Calculated properties

Calculations on Na3PS2Se2 (Cc) (P1 order) with RPBE (remark: doubtful: it includes the strain energy of another functional's geometry) yield an energy difference ΔE with respect to the Fmm2 ordered configuration of 1.861 meV atom⁻¹.
With DFT-PBEsol, we obtain for InGaAl2As2Sb2 (Pm) (remark: doubtful: it includes the strain energy of another functional's geometry) an energy difference ΔE with respect to the Fmm2 ordered configuration of 4.937 meV atom⁻¹.
Calculations on In$_2$Al$_2$As$_3$P (Amm2, No. 38) with PET-OMat-S (machine-learned potential) yield an energy difference ΔE with respect to the Fmm2 ordered configuration of 3.375 meV atom⁻¹.
With LAK, we obtain for CsRbPt$_3$S$_4$ (Cmcm, No. 63) (remark: doubtful: it includes the strain energy of another functional's geometry) an energy difference ΔE with respect to the Fmm2 ordered configuration of 0.247 meV atom⁻¹.
Calculations on Ga2Al2Sb3As (Amm2) with DFT (LDA) (remark: doubtful: it includes the strain energy of another functional's geometry) yield an energy difference ΔE with respect to the Fmm2 ordered configuration of -1.077 meV atom⁻¹.
With TPSS, we obtain for TaNb3N4 (Pmm2) (remark: doubtful: it includes the strain energy of another functional's geometry) an energy difference ΔE with respect to the Fmm2 ordered configuration of -0.674 meV atom⁻¹.
Calculations on Tl$_2$Ga$_2$SeTe$_3$ (Pma2, No. 28) with revPBE (remark: doubtful: it includes the strain energy of another functional's geometry) yield an energy difference ΔE with respect to the Fmm2 ordered configuration of 0.934 meV atom⁻¹.
With DFT-r2SCAN, we obtain for Na4Mg2SeS3 (Amm2) an energy difference ΔE with respect to the Fmm2 ordered configuration of 1.225 meV atom⁻¹.